Simulation summary

HSE gives LiZnHB2O5 (space group P1) a volume of 9.6 Å3/atom.
r2SCAN+rVV10 predicts that RbNbCl3 (space group P63/mmc) has an enthalpy of formation of -1.76 eV per atom.
r²SCAN predicts that Y3Fe8Al (space group R3m) has a maximum magnetic moment on an individual atom of 2.79 μ_B, a saturation magnetization of 1.00 T, a magnitude of the spin polarization at the Fermi level of 2 % and an E(lowest non-FM order) − E(FM) of 32 meV per magnetic atom.
GGA-PBE gives LaCoPd4 (space group P4/mmm) a maximum magnetic moment on an individual atom of 2.19 μ_B, a saturation magnetization of 0.00 T, a magnitude of the spin polarization at the Fermi level of 0.0 % and an E(lowest non-FM order) − E(FM) of -1 meV per magnetic atom.